When the reaction N2H4* → NH2NH* + H* on Ir(100) is calculated with harmonic transition-state theory on rev-vdW-DF2 (remark: this method missed its lab check on barriers), the log10 k_f(200 °C) in s⁻¹ is 8.0, the log10 k_f(300 °C) in s⁻¹ is 8.9, the log10 k_f(400 °C) in s⁻¹ is 9.5, the log10 of the reverse rate constant in s⁻¹ at 300 °C, per site at unit coverages is 4.6 and the log10 γ at 300 °C, γ = reaction probability per gas-surface collision is 0.0.